r2SCAN, of the electrons alone, at long wavelengths predicts that Al2ZrO5 (space group Cmcm, No. 63) has a birefringence Δn of 0.079 and a refraction index of 1.855.

r2SCAN, of the electrons alone, at long wavelengths gives ZnSc3InGa4TiO15 (space group C2/m) a birefringence Δn of 0.115 and a refraction index of 2.007.

r2SCAN, of the electrons alone, at long wavelengths gives Ba3PaTa5O18 (space group P321, No. 150) a birefringence Δn of 0.261 and a refraction index of 1.930.

r2SCAN, of the electrons alone, at long wavelengths gives monoclinic lanthanum tantalate (space group P21/c, No. 14) a birefringence Δn of 0.051 and a refraction index of 2.174.